r²SCAN+rVV10 gives trigonal Sc2PBr2 (P-3m1, no. 164) a field gradient Vzz (Br) of 1.29 ×10²¹ V/m², a field gradient's asymmetry (Br) of 0.00, a quadrupole coupling size (Br) of 9.64 MHz and a highest NQR line (Br) of 4.82 MHz.